DFT results

r²SCAN gives LaLi₃P₂ (P-3m1) an E_f of -1.16 eV per atom.

r²SCAN+rVV10 gives BiZrLa (I4/mmm) an E_f of -0.74 eV per atom.